[transition-state theory on optB88-vdW//r²SCAN+rVV10] β-Si3N4(0001) with 6.0 OH and 6.0 NH per nm², reaction O-H* + MoCl5 → O-MoCl4* + HCl at a full inhibitor layer of (dimethylamino)trimethylsilane (bound by SiMe3(NMe2) + H* → SiC3H9* + C2H7N; 2.0 per nm²), 1.50 nm² cell, gas at 10 Pa (remark: not checked against measurements; from a constrained structure, not a true saddle; the slab has a lower form; with estimated vibrations): log10 of the net turnover frequency in s⁻¹ at 250 °C, neglecting competing reactions = -13.6, log10 of the net turnover frequency in s⁻¹ at 400 °C, neglecting competing reactions = -10.7, log10 of the net turnover frequency in s⁻¹ at 550 °C, neglecting competing reactions = -8.8
[transition-state theory on HSE06-D3(BJ)//r²SCAN+rVV10] methylated amorphous SiO2 (a model of SiOCH), with 2.8 Si-CH3 and 1.4 OH per nm², reaction AsH3 → AsH2* + H* (with the H going to the surface's O, opening one of the surface's Si-O bonds), 1.45 nm² cell, gas at 10 Pa (remark: r2SCAN+rVV10 missed its lab check on sticking probabilities; a lower path may exist; one patch of a glass that a learned potential made; the product can fall back, so it assumes a further step that takes 1 s; the slab may have a lower form; with estimated vibrations): log10 of the net turnover frequency in s⁻¹ at 150 °C, neglecting competing reactions = -27.8, log10 of the net turnover frequency in s⁻¹ at 250 °C, neglecting competing reactions = -25.0, log10 of the net turnover frequency in s⁻¹ at 350 °C, neglecting competing reactions = -23.1, log10 of the net turnover frequency in s⁻¹ at 450 °C, neglecting competing reactions = -21.8
[transition-state theory on HSE06-D3(BJ)//r²SCAN+rVV10] amorphous Ta2O5 with 4.7 OH per nm², reaction O-H* + Ru(EtCp)2 → O-Ru(EtCp)* + EtCpH (Ru(EtCp)2 = bis(ethylcyclopentadienyl)ruthenium) at a full inhibitor layer of butylphosphonic acid (bound by BuPO3H2 + OH* → PC4H10O3* + H2O; 4.7 per nm²), less one molecule per cell,, 1.27 nm² cell, gas at 10 Pa (remark: not checked against measurements; from a constrained structure, not a true saddle; one patch of a glass that a learned potential made; the reference layer relaxed to a lower form; the separated products may be too high; the slab has a lower form; with estimated vibrations): log10 of the net turnover frequency in s⁻¹ at 150 °C, neglecting competing reactions = -32.3, log10 of the net turnover frequency in s⁻¹ at 250 °C, neglecting competing reactions = -26.6, log10 of the net turnover frequency in s⁻¹ at 350 °C, neglecting competing reactions = -22.7
[transition-state theory on optB88-vdW//r²SCAN+rVV10] bare Ru(0001), reaction SiMe2(nBu)(NMe2) → SiMe2(nBu)* + NMe2* (SiMe2(nBu)(NMe2) = butyl(dimethylamino)dimethylsilane), 1.01 nm² cell, gas at 10 Pa (remark: r2SCAN+rVV10 missed its lab check on sticking probabilities; a lower path may exist; crowded by its periodic images; the product can fall back, so it assumes a further step that takes 1 s; with estimated vibrations): log10 of the net turnover frequency in s⁻¹ at 150 °C, neglecting competing reactions = -1.1, log10 of the net turnover frequency in s⁻¹ at 250 °C, neglecting competing reactions = 0.1, log10 of the net turnover frequency in s⁻¹ at 350 °C, neglecting competing reactions = -0.7, log10 of the net turnover frequency in s⁻¹ at 450 °C, neglecting competing reactions = -2.6
[transition-state theory on HSE06-D3(BJ)//r²SCAN+rVV10] amorphous TiO2 with 4.1 OH/nm², reaction [C6H6N]* + TiCl4 → Cl* + [C6H6N]TiCl3 at a full inhibitor layer of aniline (bound by aniline + OH* → C6H6N* + H2O; 2.7 per nm²), less one molecule per cell,, surface cell area 1.46 nm², p = 10 Pa (remark: not checked against measurements; from a constrained structure, not a true saddle; in the adsorbed product the ligand only bridges to the surface; one patch of a glass that a learned potential made; the products lie above the transition state; with estimated vibrations): log10 of the net turnover frequency in s⁻¹ at 150 °C, neglecting competing reactions = -9.6, log10 of the net turnover frequency in s⁻¹ at 250 °C, neglecting competing reactions = -4.2, log10 of the net turnover frequency in s⁻¹ at 350 °C, neglecting competing reactions = -0.6
[transition-state theory on ωB97M-V//r²SCAN+rVV10] Si(100)-(2×1):H with one H per dimer atom, reaction H2 → H* + H* (opening one of the surface's Si-Si bonds), surface cell area 1.18 nm², p = 10 Pa (remark: r2SCAN+rVV10 missed its lab check on barriers): log10 of the net turnover frequency in s⁻¹ at 150 °C, neglecting competing reactions = -28.5, log10 of the net turnover frequency in s⁻¹ at 250 °C, neglecting competing reactions = -22.5, log10 of the net turnover frequency in s⁻¹ at 350 °C, neglecting competing reactions = -18.3, log10 of the net turnover frequency in s⁻¹ at 450 °C, neglecting competing reactions = -15.3
[transition-state theory on optB88-vdW//r²SCAN+rVV10] bare Cu(111), reaction RuO4 → RuO3* + O* at a full inhibitor layer of aniline (bound by aniline → C6H6N* + ½ H2; 5.4 per nm²), less one molecule per cell,, 1.48 nm² cell, gas at 10 Pa (remark: not checked against measurements; from a constrained structure, not a true saddle; the adsorbed precursor is ionized, so this holds only at about one per cell; the rate leaves out the wait in a deeper state, so may be far too fast; the top may be a constrained point on the way into the layer; with estimated vibrations): log10 of the net turnover frequency in s⁻¹ at 150 °C, neglecting competing reactions = -5.5, log10 of the net turnover frequency in s⁻¹ at 250 °C, neglecting competing reactions = -4.4, log10 of the net turnover frequency in s⁻¹ at 350 °C, neglecting competing reactions = -3.5
[transition-state theory on optB88-vdW//r²SCAN+rVV10] bare W(110), reaction [C2H3O2]* + Hf(NMe2)4 → NMe2* + [C2H3O2]Hf(NMe2)3* (Hf(NMe2)4 = tetrakis(dimethylamido)hafnium) at a full inhibitor layer of acetic acid (bound by AcOH → C2H3O2* + ½ H2; 7.4 per nm²), 1.48 nm² cell, gas at 10 Pa (remark: not checked against measurements; from a constrained structure, not a true saddle; the final products' energy is unknown; with estimated vibrations): log10 of the net turnover frequency in s⁻¹ at 150 °C, neglecting competing reactions = -87.4, log10 of the net turnover frequency in s⁻¹ at 250 °C, neglecting competing reactions = -72.0, log10 of the net turnover frequency in s⁻¹ at 350 °C, neglecting competing reactions = -61.5
[transition-state theory on rev-vdW-DF2//r²SCAN+rVV10] TiN (100), bare, reaction Mo(NtBu)2(NMe2)2 → Mo(NtBu)2(NMe2)* + NMe2* (Mo(NtBu)2(NMe2)2 = bis(tert-butylimido)bis(dimethylamido)molybdenum) at a full inhibitor layer of butylphosphonic acid (bound by BuPO3H2 → PC4H10O3* + ½ H2; 5.6 per nm²), surface cell area 1.78 nm², p = 10 Pa (remark: not checked against measurements; a surface atom is drawn up, over an unknown barrier; from a constrained structure, not a true saddle; its electronic state is in doubt; the final products' energy is unknown; the inhibitors move aside, over an unknown barrier; with estimated vibrations): log10 of the net turnover frequency in s⁻¹ at 150 °C, neglecting competing reactions = -117.0, log10 of the net turnover frequency in s⁻¹ at 250 °C, neglecting competing reactions = -96.0, log10 of the net turnover frequency in s⁻¹ at 350 °C, neglecting competing reactions = -81.8
[transition-state theory on rev-vdW-DF2//r²SCAN+rVV10] 4H-SiC(0001) with 1 ML of OH (one atop each surface Si), reaction O-H* + Ru(EtCp)2 → O-Ru(EtCp)* + EtCpH (Ru(EtCp)2 = bis(ethylcyclopentadienyl)ruthenium), surface cell area 0.98 nm², p = 10 Pa (remark: this method missed its lab check on sticking probabilities; a higher saddle may lie on the way; crowded by its periodic images; on the hexagonally stacked one of this polytype's two terraces; the saddle covers only part of the step): log10 of the net turnover frequency in s⁻¹ at 150 °C, neglecting competing reactions = -27.8, log10 of the net turnover frequency in s⁻¹ at 250 °C, neglecting competing reactions = -22.9, log10 of the net turnover frequency in s⁻¹ at 350 °C, neglecting competing reactions = -19.6, log10 of the net turnover frequency in s⁻¹ at 450 °C, neglecting competing reactions = -17.1
[transition-state theory on HSE06-D3(BJ)//r²SCAN+rVV10] amorphous HfO2 with 6.7 OH per nm², reaction imidazole → N2C3H3* + H* (by N-H scission), 1.19 nm² cell, gas at 10 Pa (remark: r2SCAN+rVV10 missed its lab check on sticking probabilities; one patch of a glass that a learned potential made; the product can fall back, so it assumes a further step that takes 1 s; with estimated vibrations): log10 of the net turnover frequency in s⁻¹ at 150 °C, neglecting competing reactions = -6.3, log10 of the net turnover frequency in s⁻¹ at 250 °C, neglecting competing reactions = -5.3, log10 of the net turnover frequency in s⁻¹ at 350 °C, neglecting competing reactions = -5.9, log10 of the net turnover frequency in s⁻¹ at 450 °C, neglecting competing reactions = -7.0
[transition-state theory on r²SCAN+rVV10] amorphous Al2O3 with 7.2 OH/nm², reaction [C6H5S]* + MoCl5 → Cl* + [C6H5S]MoCl4 at a full inhibitor layer of benzenethiol (bound by PhSH + OH* → C6H5S* + H2O; 2.7 per nm²), surface cell area 1.11 nm², p = 10 Pa (remark: not checked against measurements; a higher saddle may lie on the way; a lower path may exist; from a constrained structure, not a true saddle; in the adsorbed product the ligand only bridges to the surface; one patch of a glass that a learned potential made; the slab has a lower form; the top may be a constrained point on the way into the layer; with estimated vibrations): log10 of the net turnover frequency in s⁻¹ at 250 °C, neglecting competing reactions = 4.0, log10 of the net turnover frequency in s⁻¹ at 400 °C, neglecting competing reactions = 3.4, log10 of the net turnover frequency in s⁻¹ at 550 °C, neglecting competing reactions = 2.8
[transition-state theory on r²SCAN+rVV10] (0001)-oriented hexagonal La2O3 with a hydroxyl-terminated surface carrying 10.0 OH sites per nm², reaction OH* + aniline → NHPh* + H2O, surface cell area 1.20 nm², p = 10 Pa (remark: this method missed its lab check on sticking probabilities; includes a rearrangement of the surface; the slab has a lower form; the surface has many forms, and lower ones may exist): log10 of the net turnover frequency in s⁻¹ at 150 °C, neglecting competing reactions = -3.8, log10 of the net turnover frequency in s⁻¹ at 250 °C, neglecting competing reactions = -2.6, log10 of the net turnover frequency in s⁻¹ at 350 °C, neglecting competing reactions = -1.7, log10 of the net turnover frequency in s⁻¹ at 450 °C, neglecting competing reactions = -1.0
[transition-state theory on optB88-vdW//r²SCAN+rVV10] bare NiAl(110), reaction Hf(NMe2)4 → Hf(NMe2)3* + NMe2* (Hf(NMe2)4 = tetrakis(dimethylamido)hafnium) at a full inhibitor layer of aniline (bound by aniline → C6H6N* + ½ H2; 4.3 per nm²), 0.92 nm² cell, gas at 10 Pa (remark: not checked against measurements; from a constrained structure, not a true saddle; its electronic state is in doubt; the final products' energy is unknown; the inhibitors move aside, over an unknown barrier; with estimated vibrations): log10 of the net turnover frequency in s⁻¹ at 150 °C, neglecting competing reactions = -53.8, log10 of the net turnover frequency in s⁻¹ at 250 °C, neglecting competing reactions = -44.8, log10 of the net turnover frequency in s⁻¹ at 350 °C, neglecting competing reactions = -38.7
[transition-state theory on optB88-vdW//r²SCAN+rVV10] hydroxylated monoclinic ZrO2(-111), with 4.5 bridging OH per nm², reaction [C4H8O]H* + Hf(NMe2)4 → [C4H8O]Hf(NMe2)3* + HNMe2 (Hf(NMe2)4 = tetrakis(dimethylamido)hafnium) at a full inhibitor layer of butanal (bound by butanal + H* → C4H9O*; 3.0 per nm²), less one molecule per cell,, 1.33 nm² cell, gas at 10 Pa (remark: not checked against measurements; an unconfirmed saddle; the separated products may be too high; with estimated vibrations): log10 of the net turnover frequency in s⁻¹ at 150 °C, neglecting competing reactions = 1.3, log10 of the net turnover frequency in s⁻¹ at 250 °C, neglecting competing reactions = 0.9, log10 of the net turnover frequency in s⁻¹ at 350 °C, neglecting competing reactions = -0.5
[transition-state theory on optB88-vdW//r²SCAN+rVV10] clean Mo(110), reaction [C4H9O3P]H* + Mo(NtBu)2(NMe2)2 → [C4H9O3P]Mo(NtBu)2(NMe2)* + HNMe2 (Mo(NtBu)2(NMe2)2 = bis(tert-butylimido)bis(dimethylamido)molybdenum) at a full inhibitor layer of butylphosphonic acid (bound by BuPO3H2 → PC4H10O3* + ½ H2; 5.9 per nm²), less one molecule per cell,, surface cell area 1.54 nm², p = 10 Pa (remark: not checked against measurements; from a constrained structure, not a true saddle; the final products' energy is unknown; the reference layer relaxed to a lower form; with estimated vibrations): log10 of the net turnover frequency in s⁻¹ at 150 °C, neglecting competing reactions = -49.8, log10 of the net turnover frequency in s⁻¹ at 250 °C, neglecting competing reactions = -41.5, log10 of the net turnover frequency in s⁻¹ at 350 °C, neglecting competing reactions = -35.9